Q: What does r²SCAN give for V(S)^0 (next to 1 Hf and 2 Sn) in Sn3HfS8 in R-3m (24 atoms/cell)?
A: The calculated largest spacing between adjacent energy levels near the Fermi level is 0.236 eV and the calculated ε(lowest unoccupied) − ε(highest occupied) is 0.236 eV.

Q: What does PET-OMat-S (machine-learned potential) give for NbVO5 in P2/m?
A: The volume per atom is 16.8 A^3/atom.

Task: estimate the SCAN result for W in Im-3m.
Answer: density of states within about 0.4 eV of the Fermi energy 0.416 states/eV per atom

Q: What does r2SCAN+rVV10 give for a (11-20)-oriented surface of CrTiC2 in R-3m (5.9 Å thick film)?
A: The density of states within about 0.2 eV of the Fermi energy is 0.720 states/eV per atom.